Computed values

At the LDA level, a (010)-oriented orthorhombic Mg2SiO4 surface in No. 70 (11.6 Å slab) (remark: doubtful: it includes the strain energy of another functional's geometry) shows a surface formation energy of 1.05 J m-2.
According to r²SCAN, orthorhombic Zr2TiPt4Si4 in No. 71 has an average bond length from Ti to its 6 closest atoms of 2.846 angstrom.
According to HSE, the (11-20) surface of alpha-Fe2O3 in R-3c (4.7 Å film) (remark: doubtful: it includes the strain energy of another functional's geometry) has a surface formation energy of 2.03 J m-2. In the lab, Fe2O3 (haematite, R-3c) shows a mean surface energy of 1.357 J/m² (surface free energy in vacuo).
At the PET-MAD-S 1.6 (machine-learned potential) level, a neutral Al vacancy (site 1 of 2) in tetragonal HgAl2Po4 in No. 82 (vs. pure elements, 35 atoms/cell) shows a ΔE_f of 2.23 eV.